Computed values

At the GGA-PBEsol level, a (010)-oriented Sc₆PtCu₅ surface in Cmmm (t_film = 6.8 Å) shows a surface energy of 1.5 J/m².

At the rSCAN level, a (010)-oriented Ge₂STe surface in P2₁/m (t_film = 10.0 Å) (remark: doubtful: it includes the strain energy of another functional's geometry) shows a surface energy of 0.2 J/m².

At the r2SCAN+SOC level, a (100)-oriented NbIr surface in Pmma (t_film = 20.5 Å) (remark: doubtful: it includes the strain energy of another functional's geometry) shows a surface energy of 2.3 J/m².

According to HSE06 hybrid DFT, the (10-11) surface of Ta2Mo5 in R-3m (7.6 Å film) (remark: doubtful: it includes the strain energy of another functional's geometry) has a surface energy of 3.6 J/m².

At the r2SCAN meta-GGA level, a (100)-oriented In₂STe₂ surface in Imm2 (t_film = 8.7 Å) shows a surface energy of 0.3 J/m².

According to GGA-PBEsol, a (110)-oriented MgAg₂In surface in Fm3̄m (t_film = 9.4 Å) has a surface energy of 0.8 J/m².

At the HSE06 hybrid DFT level, a (100)-oriented YMnNiGe₂ surface in I4̄m2 (t_film = 6.0 Å) (remark: doubtful: it includes the strain energy of another functional's geometry) shows a surface energy of 1.6 J/m².

According to HISS, a (010)-oriented SrAu₂SiSe₄ surface in I222 (t_film = 19.3 Å) (remark: doubtful: it includes the strain energy of another functional's geometry) has a surface energy of 0.4 J/m².

At the r2SCAN meta-GGA level, a (100)-oriented HfTiNi₂ surface in P2₁/m (t_film = 9.5 Å) shows a surface energy of 1.8 J/m².

At the HISS+SOC level, a (112̄0)-oriented Zr₂ZnN surface in R3̄m (t_film = 9.8 Å) (remark: doubtful: it includes the strain energy of another functional's geometry) shows a surface energy of 2.0 J/m².

At the r2SCAN+rVV10 level, a (110)-oriented LaAuCuGa₂ surface in P4/nmm (t_film = 8.7 Å) shows a surface energy of 1.3 J/m².

According to BEEF-vdW, a (100)-oriented Fe3C-type Pt₃Si surface (t_film = 13.8 Å) (remark: doubtful: it includes the strain energy of another functional's geometry) has a surface energy of 1.7 J/m².